Simulation summary

monoclinic PdGeBi (#12), (100) facet, thickness t = 8.8 Å by DFT-PBEsol -> specific surface energy 0.61 J/m²
MgZnSi2O6 (C2/c), (001) surface, 5.0 Å film by N12 (remark: doubtful: it includes the strain energy of another functional's geometry) -> specific surface energy 1.20 J/m²
tetragonal FeCoNi3 (#107), (110) facet, thickness t = 5.2 Å by DFT-HSE06 (remark: doubtful: it includes the strain energy of another functional's geometry) -> specific surface energy 1.49 J/m²
monoclinic AgAs2 (#14), (001) facet, thickness t = 15.4 Å by r²SCAN+D3(BJ) -> specific surface energy 1.00 J/m²
hexagonal V2IrC (#194), (11-20) facet, thickness t = 7.1 Å by DFT-HSE06 (remark: doubtful: it includes the strain energy of another functional's geometry) -> specific surface energy 3.37 J/m²
double perovskite La2NiPtO6, (010) facet, thickness t = 5.7 Å by DFT-PBEsol -> specific surface energy 1.11 J/m²
tetragonal MgLaZn2In (#119), (100) facet, thickness t = 4.4 Å by r²SCAN+D4+SOC -> specific surface energy 1.14 J/m²
monoclinic La2PdZn (#11), (010) facet, thickness t = 9.2 Å by rev-vdW-DF2 (remark: doubtful: it includes the strain energy of another functional's geometry) -> specific surface energy 0.99 J/m²
tetragonal zinc silicate (#121), (100) facet, thickness t = 4.7 Å by DFT-r2SCAN -> specific surface energy 1.02 J/m²
tetragonal Ir2CuO6 (#136), (100) facet, thickness t = 6.7 Å by SevenNet-l3i5 (machine-learned potential) -> specific surface energy 1.20 J/m²
hexagonal BaAuSn (#194), (11-20) facet, thickness t = 7.0 Å by DFT-HSE06 (remark: doubtful: it includes the strain energy of another functional's geometry) -> specific surface energy 0.67 J/m²
ramsdellite titanium dioxide, (100) facet, thickness t = 4.7 Å by MS2 (remark: doubtful: it includes the strain energy of another functional's geometry) -> specific surface energy 0.71 J/m²; vs lab value: TiO2 (rutile, P42/mnm): mean surface energy = 2.2 J/m² (surface enthalpy)
Nb2Rh (I4/mcm), (101) surface, 6.0 Å film by DFT-PBEsol -> specific surface energy 2.59 J/m²
SrMgCu2Zn2 (P-3m1), (11-20) surface, 8.6 Å film by TM (remark: doubtful: it includes the strain energy of another functional's geometry) -> specific surface energy 1.17 J/m²
tetragonal LaRu2P2 (#139), (101) facet, thickness t = 11.3 Å by vdW-DF-cx (remark: doubtful: it includes the strain energy of another functional's geometry) -> specific surface energy 1.96 J/m²
Ga4AlAs5 (Imm2), (100) surface, 8.1 Å film by MACE-MPA-0 (machine-learned potential) -> specific surface energy 0.58 J/m²
trigonal MnFe (#164), (10-10) facet, thickness t = 4.2 Å by MEAM (force field) -> specific surface energy 1.75 J/m²
triclinic LaNiCu2 (#2), (001) facet, thickness t = 12.0 Å by AM05 (remark: doubtful: it includes the strain energy of another functional's geometry) -> specific surface energy 1.54 J/m²
tetragonal Pd5Cu4 (#139), (110) facet, thickness t = 22.7 Å by DFT-r2SCAN -> specific surface energy 1.67 J/m²
monoclinic Sc2AgGa2 (#12), (010) facet, thickness t = 8.5 Å by DFT (LDA) (remark: doubtful: it includes the strain energy of another functional's geometry) -> specific surface energy 1.62 J/m²
monoclinic Pb3Se2Te (#10), (110) facet, thickness t = 7.6 Å by PET-OMAD-S (machine-learned potential) -> specific surface energy 0.42 J/m²
tetragonal Nb2MoNi (#123), (110) facet, thickness t = 4.5 Å by vdW-DF-C09 (remark: doubtful: it includes the strain energy of another functional's geometry) -> specific surface energy 2.69 J/m²
tetragonal FePtCu2 (#99), (110) facet, thickness t = 9.5 Å by DFT-HSE06 (remark: doubtful: it includes the strain energy of another functional's geometry) -> specific surface energy 1.68 J/m²
cubic hafnium dodecaboride (#225), (001) facet, thickness t = 3.7 Å by PET-OMAD-S (machine-learned potential) -> specific surface energy 3.59 J/m²
orthorhombic Sr3AsBi (#59), (100) facet, thickness t = 9.6 Å by r²SCAN+SOC (remark: doubtful: it includes the strain energy of another functional's geometry) -> specific surface energy 0.71 J/m²
cubic IrRhIn2 (#225), (110) facet, thickness t = 9.1 Å by HISS+SOC (remark: doubtful: it includes the strain energy of another functional's geometry) -> specific surface energy 1.37 J/m²
orthorhombic TiRu6Al5 (#65), (010) facet, thickness t = 12.7 Å by DFT-PBEsol -> specific surface energy 2.51 J/m²
tetragonal ordered In0.2Ga0.8Sb (#82), (100) facet, thickness t = 9.8 Å by DFT-HSE06 -> specific surface energy 0.69 J/m²
La4Ga2Al (R-3m), (10-11) surface, 13.3 Å film by DFT-r2SCAN -> specific surface energy 0.86 J/m²
tetragonal BaZnBiSb (#139), (100) facet, thickness t = 4.5 Å by DFT-PBEsol -> specific surface energy 0.53 J/m²
tetragonal WZnAl2 (#119), (100) facet, thickness t = 7.4 Å by DFT-PBEsol -> specific surface energy 2.41 J/m²
rhombohedral Na2ScO6I (#148), (11-20) facet, thickness t = 11.0 Å by DFT-r2SCAN -> specific surface energy 1.51 J/m²